Formula, Space group, Case, Theory, Remark, DOS within ~0.4 eV of EF [states/eV per atom]
K2WCl4Br2, I4/m, "Mo substituting for W, 1 in 4", r2SCAN, "doubtful: the cells may be in different spin or electronic states, so their differences needn't come from the stated change", 0.305